Simulation summary

a-Ta2O5 slab with 4.7 surface OH per nm², reaction O-H* + Ru(tmm)(CO)3 → O-Ru(CO)3(tmm·H)* (Ru(tmm)(CO)3 = tricarbonyl(trimethylenemethane)ruthenium) at a full inhibitor layer of acetylacetone (enol) (bound by Hacac + OH* → C5H7O2* + H2O; 3.1 per nm²), 1.27 nm² supercell, gas pressure 10 Pa
functional: transition-state theory on optB88-vdW//r²SCAN+rVV10
remark: not checked against measurements; one patch of a glass that a learned potential made; the slab has a lower form; with estimated vibrations
Arrhenius activation energy of the reaction from the adsorbed state at 250 °C: 1.76 eV
base-10 logarithm of the unimolecular rate constant from the adsorbed state in s⁻¹ at 250 °C: -4.0
log10 of the rate constant of the reverse reaction in s⁻¹ at 250 °C: 3.9
base-10 logarithm of the per-site forward rate in s⁻¹ at 250 °C, assuming no reverse reaction: -9.9

pristine Co(0001), reaction MoCl5 → MoCl5* (between the inhibitors) at a full inhibitor layer of acetylacetone (enol) (bound by Hacac → C5H7O2* + ½ H2; 2.7 per nm²), 1.47 nm² supercell, gas pressure 10 Pa
functional: transition-state theory on r²SCAN+rVV10
remark: not checked against measurements; each molecule is taken to wait as the bound ion; from a constrained structure, not a true saddle; the adsorbed precursor is ionized, so this holds only at about one per cell; the inhibitors move aside, over an unknown barrier; the top may be a constrained point on the way into the layer; with estimated vibrations
Arrhenius activation energy of the reaction from the adsorbed state at 400 °C: 1.69 eV
log10 of the pre-exponential factor for the reaction from the adsorbed state in s⁻¹ at 400 °C: 12.5
base-10 logarithm of the unimolecular rate constant from the adsorbed state in s⁻¹ at 400 °C: -0.1
base-10 logarithm of the per-site forward rate in s⁻¹ at 400 °C, assuming no reverse reaction: -0.1